r2SCAN predicts that tetragonal IrPdAgF₆ (P4₂nm) has a 2p-projected electron count per F site in the occupied bands of 5.6 and a centroid of the occupied F 2p PDOS (E_VBM = 0) of -5.43 eV.
r2SCAN predicts that monoclinic GaZn₁₁La (C2/m) has a 5d-projected electron count per La site in the occupied bands of 3.4, a lanthanum 5d band centre (filled states only, Fermi level at zero) of -2.37 eV, a 4f-projected electron count per La site in the occupied bands of 0.2, a lanthanum 4f band centre (filled states only, Fermi level at zero) of -1.82 eV, a 3d-projected electron count per Zn site in the occupied bands of 10 and a zinc 3d band centre (filled states only, Fermi level at zero) of -7.86 eV.
r²SCAN+U gives monoclinic PdCuLa₂O₆ (P2₁/c) a 5d-projected electron count per La site in the occupied bands of 1.1, a centroid of the occupied La 5d PDOS (E_VBM = 0) of -2.82 eV, a 4f-projected electron count per La site in the occupied bands of 0.2, a centroid of the occupied La 4f PDOS (E_VBM = 0) of -1.92 eV, a 3d-projected electron count per Cu site in the occupied bands of 9.1 and a centroid of the occupied Cu 3d PDOS (E_VBM = 0) of -3.59 eV.
r²SCAN+rVV10 gives triclinic PtB₂S₄O₁₆ (P1̄) a 5d-projected electron count per Pt site in the occupied bands of 8.3, a centroid of the occupied Pt 5d PDOS (E_VBM = 0) of -1.13 eV, a 2p-projected electron count per B site in the occupied bands of 0.9, a centroid of the occupied B 2p PDOS (E_VBM = 0) of -8.86 eV, a 3p-projected electron count per S site in the occupied bands of 1.2 and a centroid of the occupied S 3p PDOS (E_VBM = 0) of -8.01 eV.
r2SCAN predicts that orthorhombic Al₃Au₂IrTiHf₂ (Amm2) has a 5d-projected electron count per Au site in the occupied bands of 9.4, a gold 5d band centre (filled states only, Fermi level at zero) of -5.81 eV, a 3p-projected electron count per Al site in the occupied bands of 2.5 and an aluminum 3p band centre (filled states only, Fermi level at zero) of -3.50 eV.
r2SCAN predicts that LaPd4As2 (Cmmm) has a 5d-projected electron count per La site in the occupied bands of 1.9, a lanthanum 5d band centre (filled states only, Fermi level at zero) of -2.99 eV, a 4f-projected electron count per La site in the occupied bands of 0.2, a lanthanum 4f band centre (filled states only, Fermi level at zero) of -2.34 eV, a 4d-projected electron count per Pd site in the occupied bands of 9.3 and a palladium 4d band centre (filled states only, Fermi level at zero) of -3.00 eV.
r2SCAN gives orthorhombic NbBi₄O₈Br (Pbcn) a 2p-projected electron count per O site in the occupied bands of 4.9, a centroid of the occupied O 2p PDOS (E_VBM = 0) of -2.35 eV, a 4p-projected electron count per Br site in the occupied bands of 5.6 and a centroid of the occupied Br 4p PDOS (E_VBM = 0) of -1.57 eV.
r2SCAN gives monoclinic Ru₂CoLa₈ (C2/m) a 5d-projected electron count per La site in the occupied bands of 2.2, a lanthanum 5d band centre (filled states only, Fermi level at zero) of -1.45 eV, a 4f-projected electron count per La site in the occupied bands of 0.2, a lanthanum 4f band centre (filled states only, Fermi level at zero) of -1.44 eV, a 3d-projected electron count per Co site in the occupied bands of 7.9 and a cobalt 3d band centre (filled states only, Fermi level at zero) of -1.69 eV.
r2SCAN predicts that Sc2SbO (Pmmn) has a 2p-projected electron count per O site in the occupied bands of 4.9 and an oxygen 2p band centre (filled states only, Fermi level at zero) of -6.69 eV.
r²SCAN+rVV10 predicts that monoclinic Sn₂YTlBr₈ (P2/m) has a 6s-projected electron count per Tl site in the occupied bands of 2.0, a centroid of the occupied Tl 6s PDOS (E_VBM = 0) of -3.54 eV, a 6p-projected electron count per Tl site in the occupied bands of 0.9, a 4d-projected electron count per Y site in the occupied bands of 1.7, a 5s-projected electron count per Sn site in the occupied bands of 2.0 and a centroid of the occupied Sn 5s PDOS (E_VBM = 0) of -5.13 eV.
r2SCAN gives tetragonal Al₂Cu₃PdHf₂ (P4̄m2) a 3p-projected electron count per Al site in the occupied bands of 2.7 and an aluminum 3p band centre (filled states only, Fermi level at zero) of -3.46 eV.
r²SCAN+U predicts that monoclinic CoBa₂Si₂O₇ has a 5p-projected electron count per Ba site in the occupied bands of 5.9, a centroid of the occupied Ba 5p PDOS (E_VBM = 0) of -11.24 eV, a 3d-projected electron count per Co site in the occupied bands of 7.2, a centroid of the occupied Co 3d PDOS (E_VBM = 0) of -2.49 eV, a 3p-projected electron count per Si site in the occupied bands of 0.9 and a centroid of the occupied Si 3p PDOS (E_VBM = 0) of -4.79 eV.
r²SCAN+rVV10 predicts that orthorhombic Pa₂In₂S₅ (Cmce) has a 3p-projected electron count per S site in the occupied bands of 4.4 and a sulfur 3p band centre (filled states only, Fermi level at zero) of -3.93 eV.
r2SCAN gives monoclinic WGeAs (C2/m) a 5d-projected electron count per W site in the occupied bands of 5.1, a tungsten 5d band centre (filled states only, Fermi level at zero) of -2.65 eV, a 4s-projected electron count per Ge site in the occupied bands of 1.4, a germanium 4s band centre (filled states only, Fermi level at zero) of -8.55 eV, a 4p-projected electron count per Ge site in the occupied bands of 2.7 and a germanium 4p band centre (filled states only, Fermi level at zero) of -3.31 eV.
r2SCAN gives orthorhombic Pt₂MoV (Cmmm) a 3d-projected electron count per V site in the occupied bands of 3.8, a vanadium 3d band centre (filled states only, Fermi level at zero) of -1.83 eV, a 4d-projected electron count per Mo site in the occupied bands of 5.3, a molybdenum 4d band centre (filled states only, Fermi level at zero) of -2.83 eV, a 5d-projected electron count per Pt site in the occupied bands of 8.8 and a platinum 5d band centre (filled states only, Fermi level at zero) of -4.35 eV.
r²SCAN+U predicts that monoclinic MgFe₃P₄O₁₄ (P2₁/c) has a 3d-projected electron count per Fe site in the occupied bands of 6.2, a centroid of the occupied Fe 3d PDOS (E_VBM = 0) of -3.52 eV, a 3p-projected electron count per P site in the occupied bands of 1.0, a centroid of the occupied P 3p PDOS (E_VBM = 0) of -6.96 eV, a 2p-projected electron count per O site in the occupied bands of 5.0 and a centroid of the occupied O 2p PDOS (E_VBM = 0) of -4.82 eV.